DFT-r2SCAN run on CsTlTi2O5 (Cm) finished: ε_elec from r2SCAN = 4.21
PBEsol against the same structure run on tetragonal KPbIF2 (I4mm), compare: structure finished: PBEsol energy relative to the lower-energy structure in its trial report = 4 meV atom⁻¹
DFT-HSE06 run on rhombohedral CsCN (R3m) finished: calculated direct band gap = 7.01 eV
r2SCAN+rVV10 run on orthorhombic MgMn4Se5 (Cmcm) finished: cell volume per atom = 19.8 Å³/atom
DFT-r2SCAN run on cubic La3Tl (Pm-3m) finished: shear modulus = 22 GPa, modulus of elasticity = 55 GPa
r2SCAN with independent particles and HSE06's gap run on BaYCuS3 (Cmcm), gap: HSE06, wavelength: 589, thickness: 500 finished: high-frequency dielectric constant ε∞ in the independent-particle approximation = 5.77
r2SCAN+rVV10 run on cubic Li3CoS4 (P-43m) finished: formation energy from the elements = -0.71 eV/atom
a fit to the RPA's screening (on r2SCAN's bands) run on LiAlH4 (P3121) finished: inverse screening radius = 1.10 Å⁻¹
DFT-r2SCAN run on tetragonal KTlO2 (I-42d) finished: first-step weight loss due to O2 release = 5.8 %
DFT-r2SCAN run on cubic Mn3Se4 (Fd-3m) finished: maximum on-site magnetic moment = 4.21 μ_B, μ0M = 0.97 T, magnitude of the spin polarization at the Fermi level = 100 %, energy advantage of parallel spin alignment over the best alternative arrangement = 18 meV per magnetic atom
DFT-PBE run on rhombohedral TiCo3B2 (R-3m) finished: calculated band gap = 0.00 eV
DFT-r2SCAN run on tetragonal Sr2CrRuO6 (P4/mmm) finished: density ρ = 6.01 g/cc, crystal binding energy relative to isolated atoms = 5.41 eV/atom, DOS at the Fermi level = 0.404 per eV per atom
DD-r2SCANH with spin-orbit coupling run on monoclinic NaHSe (Cc) finished: calculated band gap = 5.27 eV
DFT-PBE run on Re11Pd2Al7 (P4/mmm) finished: density ρ = 14.09 g/cc, crystal binding energy relative to isolated atoms = 6.21 eV/atom, DOS at the Fermi level = 0.46 per eV per atom
DFT-PBE run on orthorhombic LaFeH5 (Immm) finished: magnetic moment = 0.00 μ_B/atom
DFT-PBE run on KMgAlF6 (F-43m) finished: calculated direct band gap = 7.20 eV